When one Ne atom in organosilicate glass (SiCOH) with CH3/Si = 2/3 (Si₂₇C₁₈O₄₅H₅₄ model) (at the bottleneck of one simulation cell, centered 1.65 Å from the nearest atom of the unperturbed glass, shortest guest–host contact Ne···H 2.28 Å) is calculated with r²SCAN+rVV10 (remark: the glass is a bond-switching model; the top is approximate, as no saddle converged), the distance covered in the barrier-crossing hop is 2.7 Å, the maximum net displacement of a glass atom in the jump over the barrier is 0.7 Å, the single-hop migration barrier from the shallower site (coarser settings) is 0.00 eV and the diffusion barrier of that individual hop from its more stable site, with coarser settings is 0.11 eV.
We ran HSE06 on r²SCAN geometries on an In atom (bonded to 6 O at 2.15 to 2.26 Å) in In-Ga-Zn oxide (amorphous, 10:1:1 metal atomic ratio) (quenched sample no. 3, free of defects) (remark: such values missed their lab check, which had only other elements; a learned potential made the glass) and found that its ¹¹⁵In quadrupolar coupling constant C_Q is -140 MHz.